When a slab model of the orthorhombic Pca21 ZrO₂ (111) surface (free-standing, 5 cation layers) (c-axis polarization, substitution of 2 F for one O on both sides of the slab (4 per side, cell area 46 Å²)) is calculated with r2SCAN+rVV10 (remark: not checked against measurements), the mean bond length of F bound to 1 cation (at the polarization's negative face) is 1.88 Å, the mean Bader charge of F bound to 1 cation (at the polarization's negative face) is -0.65 e, the ⟨M–F⟩ bond length of 2-coordinated F at the negative polar (P⁻) termination is 2.15 Å, the mean Bader charge q_B of fluorine with 2 cation neighbours at the negatively polarised face is -0.74 e, the ⟨M–F⟩ bond length of 3-coordinated F at the negative polar (P⁻) termination is 2.25 Å and the mean Bader charge q_B of fluorine with 3 cation neighbours at the negatively polarised face is -0.79 e.
We ran r2SCAN+rVV10 on a free-standing (112) film of 8 cation layers cut from tetragonal (P42/nmc) Hf0.5Zr0.5O2 (indexed on a 3.6 × 3.6 × 5.2 Å cell, Hf and Zr in alternate planes, with 1 HF taken up on each face per 37 Å² cell) (remark: not checked against measurements; it may have no barrier to the lower form; sensitive to the arrangement of H; only metastable) and found that its mean bond length of F bound to 1 cation (at the face with the higher vacuum level) is 1.94 Å, its mean Bader charge of F bound to 1 cation (at the face with the higher vacuum level) is -0.72 e, its average bond length of 3-fold coordinated O at the surface with the higher vacuum level is 2.09 Å, its average net Bader charge of O with 3 cation neighbors at the face with the higher E_vac is -1.30 e, its avg. bond length of OH bound to 1 cation (higher-E_vac face) is 1.92 Å and its ⟨q_Bader⟩ for OH coordinated by 1 cation on the higher-E_vac surface is -0.61 e.